When Sn3Si3Ge8 (Cm) is calculated with MACE-MPA-0 (machine-learned potential), the energy of mixing from Sn3Ge4 and Si3Ge4 in the C2/m structure is 23.32 meV/atom.